Computed values

With first-order quasi-harmonic phonons in HSE06 (with r2SCAN's k-mesh correction), we obtain for AlNa2K3Ge2S8 [P1] a share of the positive part of the expansion at 300 K that modes with a negative Grüneisen parameter cancel, by HSE06 of 0.00 %. With first-order quasi-harmonic phonons in HSE06 (with r2SCAN's k-mesh correction), we obtain for the Sr-Mg-Cd compound Sr6Mg23Cd [Fm-3m] a share of the positive part of the expansion at 300 K that modes with a negative Grüneisen parameter cancel, by HSE06 of 8 %.